substrate-free ZrO2 film 6 cation layers thick, cut parallel to the (001) plane of the tetragonal P42/nmc crystal, both surfaces with 1 × (2 Cl in place of one O) per 26 Å² cell each, indexed to a 3.6 Å × 3.6 Å × 5.2 Å cell by LDA on r2SCAN+rVV10 geometries (remark: not checked against measurements) => energy of the parent bulk crystal relative to the bulk monoclinic (P21/c) phase 54.7 meV per cation
adsorbed Pd cluster of size n = 5 on W(110), lowest-lying isomer found, unreacted with the support by PBEsol (remark: the same calculation in r2SCAN+rVV10 missed its lab check) => binding energy per atom relative to isolated adatoms (positive = bound) 0.14 eV, reaction energy for cluster(N) → cluster(N−1) + isolated adatom, all adsorbed 0.21 eV, energy per atom relative to the bulk metal -0.72 eV, binding energy per atom relative to free atoms (positive = bound) 5.17 eV, splitting energy into 3-atom + 2-atom adsorbed clusters 0.29 eV